Task: estimate the DFT-r2SCAN result for tetragonal BaAu₃Ga (space group I4mm) (lattice parameters set to BaAu₃Si values).
Answer: mean nearest-neighbour (NN) spacing 2.706 Å and mean distance between the gallium site and the 5 closest atoms 2.548 Å

Q: What does DFT-HSE06 give for rhombohedral K₂TlAsCl₆ (space group R3) ((112̄0) biaxial strain, ε∥ = +1.6%, ε⊥ = 0) (remark: doubtful: the cells may differ in a second way, such as a distortion that only some of them made, so their differences needn't come from the stated change)?
A: The computed lowest direct band-gap energy E_dir is 3.300 eV.

Task: estimate the DFT-r2SCAN result for monoclinic Li₂CdSiSe₂Te₂ (space group C2) (remark: without LO-TO splitting).
Answer: highest Γ-point phonon frequency 419 cm⁻¹

Task: estimate the DFT-r2SCAN result for orthorhombic Zr₄Mo₄Al₃Ga (space group Amm2) (-2.4% (001) biaxial strain).
Answer: average volume per atom 17.6 Å³ per atom

Task: estimate the DFT (LDA) result for tetragonal CaCdO₂ (space group P4/mmm).
Answer: average volume per atom 12.8 Å³ per atom

Task: estimate the HSE06+BSE result for spinel magnesium orthosilicate.
Answer: lowest direct exciton binding energy 0.752 eV and index of refraction at 589 nm (excitons included) 1.705
Experimentally, Mg2SiO4 (forsterite) has a refractive index of 1.67 (at 589 nm, single value for birefringent crystal).

Q: What does GAM give for tetragonal Y₆Pd₂LiHg₃ (space group I4mm)?
A: The density of states N(E) averaged over approximately EF ± 0.4 eV is 0.965 states/eV per atom.

Task: estimate the DFT-r2SCAN result for orthorhombic LaLuCo₂Si₂ (space group Imma) (uniaxially strained by +2.4% along [100]).
Answer: lowest zone-center optical phonon frequency (negative if imaginary) 91.42 cm⁻¹

Task: estimate the DFT-PBEsol result for Li2LaInO4 (space group I-42m).
Answer: compression modulus 93 GPa

Task: estimate the TPSS result for monoclinic ordered Lu₂Se₂.₅S₀.₅ (space group Pm).
Answer: reciprocal of the direction-averaged inverse hole effective mass 0.721 m₀

Q: What does DFT-r2SCAN give for trigonal InAl₅Sb₆ (space group P3m1)?
A: The average volume per atom is 30.4 Å³ per atom.

Q: What does DFT-PBEsol give for tetragonal ZnHfN₂ (space group I4̄2d)?
A: The transverse sound velocity vt of the polycrystalline aggregate is 2.359 km s⁻¹ and the elastic Debye temperature θD is 333.7 K.